Calculations on the La-Ni-Rh compound La8Ni2Rh in C2/m, monoclinic with DFT (r2SCAN) yield a volume per atom of 32 Å³ per atom.

Calculations on the 121Sb Mössbauer spectrum of Y5PtSb2 in Pnma with r²SCAN+rVV10 yield an antimony isomer shift referenced to InSb of 1.77 mm/s, a quadrupolar coupling constant at the Sb nucleus of 2.27 mm/s, a Vzz(Sb) of -5.17 ×10²¹ V/m² and a ηQ(Sb) of 0.85.

With r²SCAN+U, we obtain for Mn3O2(BO3) in P2/m, monoclinic a shear modulus G of 51.4 GPa, an elastic modulus of 140 GPa, a negative ratio of transverse to axial strain of 0.36, a crystallographic density Dx of 4.57 g cm⁻³, a bulk modulus of 162 GPa and a universal anisotropy index (5G_V/GR + KV/KR − 6) of 1.9.

Calculations on the Ba-Rh-In compound BaRhIn3 in Cmmm, orthorhombic with DFT (r2SCAN) yield a (ρλ)_max (worst transport axis) of 28.7 ×10⁻¹⁶ Ω m².

Calculations on the Ag-Zn-Ga compound Ag6ZnGa in P-1, triclinic with DFT (r2SCAN) yield an absolute value of the nuclear quadrupole coupling constant of gallium of 36.0 MHz and a highest NQR transition frequency for Ga of 18.0 MHz.

With DFT (r2SCAN), we obtain for the Y-Zn-Al compound Y4ZnAl3 in P4/mmm, tetragonal an yttrium 4d occupation number per atom of 2.3, an occupied Y 4d band centre relative to EF of -1.95 eV, a zinc 3d occupation number per atom of 9.9, an occupied Zn 3d band centre relative to EF of -7.23 eV, an aluminum 3p occupation number per atom of 2.2 and an occupied Al 3p band centre relative to EF of -2.11 eV.

Calculations on In2AlCrO6 in R3 with r²SCAN+U yield an effective mass of conduction electrons within the a–b plane of 0.35 m₀ and an electron effective mass along the c axis of 0.37 m₀.

With r²SCAN+rVV10, we obtain for the strontium tin telluride SrSn5Te7 in Cmcm, orthorhombic a nearest-neighbour bond length d(Sn–Te) of 2.93 Å and a nearest-neighbour bond length d(Sr–Te) of 3.26 Å.